Calculated properties

CsTaB2O6 (space group R-3m) (temperature: 300, mass of: Cs, mass: 39.1) was studied in Boltzmann equation in PET-MAD, on a structure that the potential relaxed and DFT didn't, with Cs's mass set to 39.1, where its share of the lattice thermal conductivity that is tunnelling between modes at 300 K by the Boltzmann equation in a learned potential, with one element's mass changed equals 22 %, its share of the heat-carrying phonons' scattering that is by four-phonon collisions at 300 K by the Boltzmann equation in a learned potential, with one element's mass changed equals 26 % and its free path beyond which half of the heat is carried at 300 K by the Boltzmann equation in a learned potential, with one element's mass changed equals 2.5 nm.

Within Boltzmann equation in PET-MAD, on a structure that the potential relaxed and DFT didn't, with Ag's mass set to 63.5, AgCu₃S₄Ti (space group P4̄3m, #215) (temperature: 300, mass of: Ag, mass: 63.5) is found to have a share of the lattice thermal conductivity that is tunnelling between modes at 300 K by the Boltzmann equation in a learned potential, with one element's mass changed of 12 %, a share of the heat-carrying phonons' scattering that is by four-phonon collisions at 300 K by the Boltzmann equation in a learned potential, with one element's mass changed of 20 %, a free path beyond which half of the heat is carried at 300 K by the Boltzmann equation in a learned potential, with one element's mass changed of 22.3 nm, a lattice thermal conductivity along a at 300 K by the Boltzmann equation in a learned potential, with one element's mass changed of 1.29 W/(m K), a lattice thermal conductivity along b at 300 K by the Boltzmann equation in a learned potential, with one element's mass changed of 1.29 W/(m K) and a lattice thermal conductivity along c at 300 K by the Boltzmann equation in a learned potential, with one element's mass changed of 1.29 W/(m K).